Simulation summary

compound	symmetry	system	theory	remark	¹¹⁹Sn isotropic hyperfine parameter [MHz]	anisotropic ¹¹⁹Sn hyperfine coupling constant b (A∥ = a + 2b) [MHz]
rutile SnO2	P42/mnm	Ni on Sn's site, charge -2, spin 1, about D2h symmetry, nucleus: Sn with 6 O at 2.01 to 2.09 Å, 3.68 Å from the atom with the most spin, mean of 4 alike	PBEsol on HSE06 geometries	not a gapped ground state in this method; the isotropic part lacks core polarization	3.87	-2.02